DFT results

compound, functional, remark, result
migration of Ag atoms along the symmetric Σ7 [1̄11] tilt grain boundary on the (321) plane in fcc Au, r²SCAN, this method missed its lab check, energy of the substitutional Ag above the most stable state of Ag there 0.00 eV; energy of the pair of substitutional Ag and a vacancy on Au sites above the most stable state of Ag there 0.31 eV; energy of the Ag interstitial or interstitialcy above the most stable state of Ag there 0.64 eV
intergranular diffusion of Ag along the Σ5 (210)[001] symmetrical tilt boundary in fcc Cu, RPBE, the same calculation in r2SCAN missed its lab check, energy of the substitutional Ag above the most stable state of Ag there 0.00 eV; energy of the pair of substitutional Ag and a vacancy on Cu sites above the most stable state of Ag there 0.08 eV; energy of the Ag interstitial or interstitialcy above the most stable state of Ag there 0.22 eV